When CaPd₂As₂ (P4/mmm, #123) is calculated with r2SCAN, the quadrupole coupling size (As) is 119 MHz and the highest NQR line (As) is 59.7 MHz.
When Ba₂SrU₃N₈ (R3m, #160) is calculated with r²SCAN shifted to the HSE06 gap, the calculated onset above band gap is 0.24 eV, the onset of direct absorption at 10 per μm is 3.08 eV, the direct absorption at 589 nm is 0.00 per μm and the efficiency of an ideal solar cell 0.5 μm thick by direct absorption is 9.8 %.
When Ir₂TaAl (P4/mmm, #123) is calculated with r2SCAN, the quadrupole coupling size (Al) is 0.704 MHz and the highest NQR line (Al) is 0.211 MHz.
When Y5Zn (C2/m) is calculated with r2SCAN, the elastic constant (C44) is 33.9 GPa, the elastic constant (C55) is 24.4 GPa, the elastic constant (C66) is 31.4 GPa, the elastic constant (C15) is -4.8 GPa, the elastic constant (C25) is -3.3 GPa and the elastic constant (C35) is 8.3 GPa.
When IrAu₃Zn₆ (P2₁/m, #11) is calculated with r2SCAN, the states at Fermi level with spin-orbit coupling is 0.25 per eV per atom.
When Ca₂Pt₂ZnIn₃ (Cm, #8) is calculated with r2SCAN, the width of hyperbolic range is 0.00 eV and the mean interband ε2 from 800 to 2500 nm is 27.
When IrPtGe₄ (I4₁/amd, #141) is calculated with r2SCAN, the reflectance (450 nm) is 49 %, the reflectance (550 nm) is 52 %, the reflectance (633 nm) is 59 % and the reflectance (650 nm) is 61 %.
We ran r2SCAN on eta-TiNi3 (P63/mmc) (remark: metallic, and in good metals electrons carry most of the heat) and found that its electronic thermal conductivity by Wiedemann Franz at 300 K is 31 W/(m K), its bulk over shear modulus is 1.99, its longitudinal sound speed is 6.62 km/s, its transverse sound speed is 3.63 km/s, its mean sound speed is 4.05 km/s, its Debye temperature is 536 K and its minimum lattice thermal conductivity is 1.5 W/(m K).
We ran r²SCAN+U on Y₂MgVO₆ (C2/m, #12) and found that its field gradient Vzz (Y) is -7.88 ×10²¹ V/m², its field gradient's asymmetry (Y) is 0.48, its field gradient Vzz (Mg) is 1.53 ×10²¹ V/m², its field gradient's asymmetry (Mg) is 0.34, its quadrupole coupling size (Mg) is 7.36 MHz and its highest NQR line (Mg) is 2.16 MHz.
We ran r²SCAN+rVV10 on AgHgBrF2 (P21/m) and found that its electrons per atom (filled shells, Ag 4d) is 9.9, its band centre from the valence band top (filled shells, Ag 4d) is -1.20 eV, its electrons per atom (filled shells, Hg 5d) is 9.9, its band centre from the valence band top (filled shells, Hg 5d) is -5.79 eV, its electrons per atom (filled shells, Br 4p) is 5.4 and its band centre from the valence band top (filled shells, Br 4p) is -2.91 eV.
When Eu₂SnO₄ (Pbam, #55) is calculated with r2SCAN, the site moments (Eu) is 6.62 μB.
We ran r2SCAN on SrAu₃Ga₅ (Cmcm, #63) and found that its permittivity at 633 nm (ε1) is -11 and its permittivity at 633 nm (ε2) is 27.
When CaRhPN (P4/nmm) is calculated with r2SCAN, the elastic constant (C11) is 224 GPa, the elastic constant (C12) is 110 GPa, the elastic constant (C13) is 83.0 GPa, the elastic constant (C33) is 295 GPa, the elastic constant (C44) is 64.6 GPa and the elastic constant (C66) is 116 GPa.
We ran r²SCAN+rVV10 on K₂TlCdBr₆ (P2₁/c, #14) and found that its mean Bader charge (K) is 0.86 e, its mean Bader charge (Tl) is 0.88 e, its mean Bader charge (Cd) is 1.07 e and its mean Bader charge (Br) is -0.61 e.
We ran r²SCAN+rVV10 on Ba₂CdPuS₅ (Cmc2₁, #36) and found that its field gradient Vzz (Cd) is 15.6 ×10²¹ V/m² and its field gradient's asymmetry (Cd) is 0.51.
We ran r2SCAN on antiperovskite Mn3InN (Pm-3m) and found that its elastic constant (C11) is 185 GPa, its elastic constant (C12) is 61.3 GPa and its elastic constant (C44) is 63.3 GPa.
We ran r²SCAN+rVV10 on C₄H₆O₃S₂ (P2₁/c, #14) and found that its formation energy is -0.4 eV per atom.
When Cs₂RbMnF₆ (I4/m, #87) is calculated with r²SCAN+U, the formation energy is -3.0 eV per atom.
We ran r2SCAN on Ba5Mg4Au4 (I4/m) and found that its elastic constant (C11) is 43.4 GPa, its elastic constant (C12) is 24.8 GPa, its elastic constant (C13) is 27.0 GPa, its elastic constant (C33) is 47.9 GPa, its elastic constant (C44) is 11.6 GPa and its elastic constant (C66) is 12.9 GPa.
We ran r²SCAN shifted to the HSE06 gap on Hf3GeO8 (I-42m) and found that its refractive index at long wavelengths is 2.05, its electronic permittivity is 4.19, its refractive index at 589 nm is 2.08, its birefringence at long wavelengths is 0.063, its birefringence at 589 nm is 0.067 and its Abbe number is 52.
When RbLuZnS₃ (Cmcm, #63) is calculated with r²SCAN+rVV10, the field gradient Vzz (Rb) is 2.62 ×10²¹ V/m², the field gradient's asymmetry (Rb) is 0.26, the quadrupole coupling size (Rb) is 8.46 MHz, the highest NQR line (Rb) is 4.28 MHz, the field gradient Vzz (Lu) is 9.72 ×10²¹ V/m² and the field gradient's asymmetry (Lu) is 0.32.
When NiRh₂Te₂ (Ibam, #72) is calculated with r2SCAN, the interband ε2 (0.5 eV) is 54, the interband ε2 (0.75 eV) is 46, the interband ε2 (1 eV) is 35, the interband ε2 (1.25 eV) is 33, the interband ε2 (1.5 eV) is 34 and the interband ε2 (2 eV) is 25.
We ran r2SCAN on Ca₂Pd₆Sb₃ (P-62m, #189) and found that its colour CIELAB (L*) is 79, its colour CIELAB (a*) is -1, its colour CIELAB (b*) is -1 and its colour CIELAB (C*) is 1.
When NbNi2Te2Se (P21/m) is calculated with r²SCAN+rVV10, the electrons per atom (filled shells, Ni 3d) is 8.9, the band centre from the Fermi level (filled shells, Ni 3d) is -1.86 eV, the electrons per atom (filled shells, Nb 4d) is 4.3, the band centre from the Fermi level (filled shells, Nb 4d) is -2.85 eV, the electrons per atom (filled shells, Te 5s) is 1.8 and the band centre from the Fermi level (filled shells, Te 5s) is -11.61 eV.